[r2SCAN+rVV10] Y2I2Cl [C2/m]: average net Bader charge per Y atom = 1.14 e, average net Bader charge per I atom = -0.73 e, average net Bader charge per Cl atom = -0.82 e
[r2SCAN+rVV10] C3H5ClCu2N4S [C2/c, monoclinic]: second-order elastic constant C44 = 9.3 GPa, second-order elastic constant C55 = 17.5 GPa, second-order elastic constant C66 = 15.6 GPa, second-order elastic constant C15 = -3.3 GPa, second-order elastic constant C25 = -5.5 GPa, second-order elastic constant C35 = 8.2 GPa
[DFT (r2SCAN)] Zr2VSi2 [P4/mbm, tetragonal]: bulk resistivity times mean free path along the axis where the product is largest = 34.2 ×10⁻¹⁶ Ω m²
[r2SCAN+U] Co3Cr3Sb2O16 [P1, triclinic]: onset of opposite-spin states below the top of the valence band = 0.38 eV, fully spin-polarised energy range at the bottom of the conduction band = 0.56 eV